With r2SCAN+rVV10, we obtain for the reaction Si-Si + HF → Si-F + H-Si of one molecule with one Si-Si bond in SiN:H (Si-rich, amorphous, H content 13 at.%, model Si52N56H16) (at one 2.6 Å bond selected for low transition-state energy, attacked Si coordinated by 2 N and 2 Si, leaving Si by 1 N and 3 Si, its other bonds at 109°, 112° and 126° to the breaking bond) (remark: barely checked against measurements; the glass is a bond-switching model; probably about 0.2 eV too low, to judge by coupled cluster on molecules) a TS energy (relative to the isolated molecule and bare glass) of 0.22 eV and an activation barrier ΔE‡ referenced to the molecule's most stable precursor state at the bond of 0.95 eV. Calculations on the reaction Ru(dmbd)(CO)3 → Ru(dmbd)(CO)2* + CO (Ru(dmbd)(CO)3 = tricarbonyl(2,3-dimethylbutadiene)ruthenium) at a full inhibitor layer of bis(dimethylamino)dimethylsilane (bound by SiMe2(NMe2)2 + H* → SiC4H12N* + C2H7N; 0.7 per nm²) on methylated a-SiO2 (SiOCH model) with 2.8 Si-CH3 and 1.4 OH per nm² (1.45 nm² supercell) with r2SCAN+rVV10 (remark: not checked against measurements; from a constrained structure, not a true saddle; one patch of a glass that a learned potential made; the constraint may raise the top; the slab may have a lower form; the true top may be higher) yield an apparent barrier (transition state vs. separated reactants) of 2.27 eV, a transition-state energy relative to the adsorbed state of 2.88 eV and a transition-state energy difference between the inhibited and uninhibited surfaces (inhibited − uninhibited, each at its best site) of 1.33 eV.